Computed values

1. beta-Ge3N4 (space group P63/m), Al on Ge's site: r2SCAN with HSE06 band edges (remark: further charges may be stable) acceptor ionization energy (−/0) 0.95 eV, E$_{CBM}$ - E(−/0) 2.75 eV
2. orthorhombic BeSiN2 (space group Pna21), interstitial N: r2SCAN with HSE06 band edges E(3−/−) - E$_{VBM}$ 5.54 eV, E$_{CBM}$ - E(3−/−) 0.96 eV
3. tetragonal tin monoxide, fluorine–vacancy complex (F$_{\mathrm{O}}$–V$_{\mathrm{O}}$): DFT-HSE06 E(+/3+) - E$_{VBM}$ 0.19 eV, E$_{CBM}$ - E(+/3+) 0.42 eV
4. In8As7P (space group F-43m), P vacancy: DFT-HSE06 (remark: further charges may be stable) E(0/+) - E$_{VBM}$ 0.53 eV, donor ionization energy (0/+) 0.00 eV
5. MgAgAs-type SnAuSc, vacancy on the gold sublattice: r2SCAN with HSE06 band edges acceptor ionization energy (−/0) 0.03 eV, E$_{CBM}$ - E(−/0) 0.28 eV
6. tetragonal magnesium tin nitride (space group I-42d), carbon substitutional on nitrogen: DFT-HSE06 E(0/+) - E$_{VBM}$ 0.44 eV, donor ionization energy (0/+) 1.74 eV, acceptor ionization energy (−/0) 1.70 eV, E$_{CBM}$ - E(−/0) 0.48 eV
7. ZnAs2 (space group P43212), C on As's site, site 8b at 0.0 0.98 0.87: r2SCAN with HSE06 band edges acceptor ionization energy (−/0) 0.05 eV, E$_{CBM}$ - E(−/0) 1.69 eV
8. rhombohedral CoBO$_{3}$ (space group R-3c), vacancy on the boron sublattice: DFT-HSE06 (remark: further charges may be stable) acceptor ionization energy (−/0) 2.23 eV, E$_{CBM}$ - E(−/0) 1.04 eV, E(2−/−) - E$_{VBM}$ 2.75 eV, E$_{CBM}$ - E(2−/−) 0.52 eV
9. rhombohedral In$_{6}$TeO$_{12}$ (space group R-3), native oxygen interstitial: DFT-HSE06 E(+/2+) - E$_{VBM}$ 0.98 eV, E$_{CBM}$ - E(+/2+) 1.89 eV, E(0/+) - E$_{VBM}$ 1.07 eV, donor ionization energy (0/+) 1.80 eV, E(2−/0) - E$_{VBM}$ 2.79 eV, E$_{CBM}$ - E(2−/0) 0.08 eV
10. trigonal SrAs$_{2}$O$_{6}$ (space group P-31m), carbon substitutional on oxygen: DFT-HSE06 E(3+/4+) - E$_{VBM}$ 1.36 eV, E$_{CBM}$ - E(3+/4+) 4.23 eV, E(2+/3+) - E$_{VBM}$ 1.61 eV, E$_{CBM}$ - E(2+/3+) 3.98 eV, E(+/2+) - E$_{VBM}$ 2.79 eV, E$_{CBM}$ - E(+/2+) 2.81 eV
11. sinoite (disilicon dinitride oxide), interstitial titanium: DFT-HSE06 E(2+/3+) - E$_{VBM}$ 0.68 eV, E$_{CBM}$ - E(2+/3+) 5.91 eV, E(+/2+) - E$_{VBM}$ 3.72 eV, E$_{CBM}$ - E(+/2+) 2.87 eV, E(0/+) - E$_{VBM}$ 4.77 eV, donor ionization energy (0/+) 1.82 eV
12. trigonal Bi$_{2}$Ca$_{2}$Se$_{5}$ (space group P-3m1), tin substitutional on bismuth: DD-RSH-CAM E(0/+) - E$_{VBM}$ 0.69 eV, donor ionization energy (0/+) 0.84 eV, acceptor ionization energy (−/0) 0.75 eV, E$_{CBM}$ - E(−/0) 0.78 eV
13. m-hafnium oxide, tin–zirconium complex (Sn$_{\mathrm{Hf}}$–Zr$_{\mathrm{Hf}}$): DFT-HSE06 E(2−/0) - E$_{VBM}$ 4.51 eV, E$_{CBM}$ - E(2−/0) 1.17 eV
14. rhombohedral CuSbS$_{3}$ (space group R-3), silicon substitutional on antimony: r2SCAN+rVV10 with HSE06 band edges (remark: further charges may be stable) E(−/+) - E$_{VBM}$ 0.15 eV, E$_{CBM}$ - E(−/+) 0.72 eV
15. m-lanthanum niobate, lanthanum on the niobium site: r2SCAN with HSE06 band edges (remark: further charges may be stable) E(2−/−) - E$_{VBM}$ 1.35 eV, E$_{CBM}$ - E(2−/−) 4.02 eV
16. Nb2MoO8 (space group P1), Fe on Nb's site, site 1a at 0.37 0.13 0.26: r2SCAN with HSE06 band edges E(0/+) - E$_{VBM}$ 0.68 eV, donor ionization energy (0/+) 2.61 eV, acceptor ionization energy (−/0) 1.32 eV, E$_{CBM}$ - E(−/0) 1.97 eV, E(2−/−) - E$_{VBM}$ 1.98 eV, E$_{CBM}$ - E(2−/−) 1.31 eV
17. orthorhombic ZnAg$_{2}$SiS$_{4}$ (space group Pmn2$_{1}$), aluminum substitutional on zinc: DD-RSH-CAM (remark: further charges may be stable) E(−/+) - E$_{VBM}$ 2.93 eV, E$_{CBM}$ - E(−/+) 0.13 eV
18. tetragonal Zn$_{2}$K$_{3}$F$_{7}$ (space group I4/mmm), oxygen substitutional on fluorine, Wyckoff position 8g (0, 0.5, 0.09): DFT-HSE06 E(0/+) - E$_{VBM}$ 0.26 eV, donor ionization energy (0/+) 6.37 eV, acceptor ionization energy (−/0) 3.07 eV, E$_{CBM}$ - E(−/0) 3.56 eV
19. 2H-WSe2 (space group P63/mmc), interstitial H: DFT-HSE06 E(0/+) - E$_{VBM}$ 1.15 eV, donor ionization energy (0/+) 0.37 eV
20. tetragonal La$_{4}$Si$_{2}$O$_{7}$S$_{3}$ (space group I4$_{1}$/amd), fluorine substitutional on oxygen, 32i position, fractional coordinates 0.12, 0.11, 0.04: DFT-HSE06 E(−/+) - E$_{VBM}$ 3.09 eV, E$_{CBM}$ - E(−/+) 0.65 eV
21. monoclinic GaIn$_{2}$F$_{5}$ (space group C2/c), interstitial hydrogen: DFT-HSE06 E(−/+) - E$_{VBM}$ 1.58 eV, E$_{CBM}$ - E(−/+) 1.33 eV
22. monoclinic Rh$_{2}$Ti$_{2}$SbAs (space group Pm), nitrogen substitutional on arsenic, position 1a, x/a = 0.25, y/b = 0, z/c = 0.24: DFT-HSE06 acceptor ionization energy (−/0) 0.00 eV, E$_{CBM}$ - E(−/0) 1.49 eV, E(2−/−) - E$_{VBM}$ 0.82 eV, E$_{CBM}$ - E(2−/−) 0.67 eV, E(3−/2−) - E$_{VBM}$ 0.86 eV, E$_{CBM}$ - E(3−/2−) 0.64 eV
23. walstromite (Ca$_{2}$BaSi$_{3}$O$_{9}$), nitrogen substitutional on oxygen, 2i position, fractional coordinates 0.14, 0.86, 0.35: r2SCAN with HSE06 band edges acceptor ionization energy (−/0) 2.11 eV, E$_{CBM}$ - E(−/0) 4.40 eV
24. Mg2CdS3 (space group Fdd2), Mg on Cd's site: DFT-HSE06 E(0/2+) - E$_{VBM}$ 0.07 eV, E$_{CBM}$ - E(0/2+) 3.50 eV